Calculated properties

At the r²SCAN+rVV10 level, the band of the antisymmetric deformation of CH3 bonded to C (2 modes per cell) at the reacting site after the step O-MoCl4* + AlEt3 → O-MoEtCl3* + AlEt2Cl (earlier: MoCl5 binds at O-H and loses Cl as HCl) on α-cristobalite SiO2(101) with 4.9 single silanols per nm² (1.6 nm² cell) (remark: such values missed their lab check in r2SCAN+rVV10; the product may have lower forms) shows an intensity-weighted mean harmonic frequency of 1473 cm⁻¹ and a ν̃_harm with H replaced by ²H of 1060 cm⁻¹.